Q: What does LAK on r²SCAN geometries give for an O atom (neighbours Ga at 1.84 Å (which has 4 O), Zn at 1.94 Å (4 O), Zn at 2.04 Å (4 O); 2.88 Å from the defect) at an O vacancy (charge +1; the missing O was bonded to 1 Ga and 2 Zn; nearest metals Ga at 1.7 Å, Zn at 2.0 Å, Zn at 2.3 Å, Ga at 3.2 Å and Ga at 3.5 Å) in amorphous ternary oxide containing gallium and zinc in a mole ratio of 1 to 2 (remark: not checked against measurements; a learned potential made the glass; this form is never the stable one in HSE06)?
A: The ¹⁷O a$_{iso}$ is -68.8 MHz, the smallest-magnitude principal value of the ¹⁷O hyperfine tensor is -59.7 MHz, the ¹⁷O hyperfine coupling A$_{yy}$ (intermediate-magnitude principal value) is -60.0 MHz and the principal ¹⁷O hyperfine coupling constant of largest magnitude is -86.7 MHz.

Q: What does r²SCAN+rVV10 give for In-substituted AlN in the layered hexagonal phase, kept flat, with In at 16.7% cation-site occupancy (on a wurtzite-phase (0001) template at -2% epitaxial strain, single quasirandom Al$_{40}$In$_{8}$N$_{48}$ supercell)?
A: The mean Al charge state from Bader partitioning, positive for electron loss is 2.51 e, the mean In charge state from Bader partitioning, positive for electron loss is 1.62 e and the mean N charge state from Bader partitioning, positive for electron loss is -2.36 e.

Task: estimate the LAK on r²SCAN geometries result for an O atom (bonded to 1 In and 2 Ga; 2.91 Å from the defect) at an O vacancy holding one H (charge -1; as H on metal; the missing O was bonded to 2 In and 1 Ga; nearest metals In at 1.8 Å, In at 2.1 Å, Ga at 2.1 Å, In at 3.7 Å and Ga at 3.7 Å) in amorphous ternary oxide containing indium and gallium in a mole ratio of 1 to 1 (remark: such values missed their lab check; a learned potential made the glass; metals trap two of the electrons, and in HSE06 such forms are almost never as stable as charge +1).
Answer: ¹⁷O quadrupole coupling constant (C_Q) 3.98 MHz

Q: What does r2SCAN meta-GGA give for w-AlN:B with B at 20.8% of cation sites (cell relaxed to zero stress, single Al$_{38}$B$_{10}$N$_{48}$ SQS, lowest-energy polarization inversion path found with no imposed uniformity, 48 f.u.) (remark: not checked against measurements)?
A: The barrier height for polarization switching is 84.0 meV per formula unit.